DFT results

Formula & Symmetry & Functional & Crystallographic density Dx [g/cm³] & Average distance from each atom to its closest neighbor [angstrom] & Cell length a [angstrom] & b lattice parameter [angstrom] & c [angstrom] & Conventional unit cell angle β [deg] \\
\hline
Ni4CdSb & C2/m & r2SCAN meta-GGA & 9.686 & 2.585 & 4.465 & 8.081 & 4.460 & 92.48 \\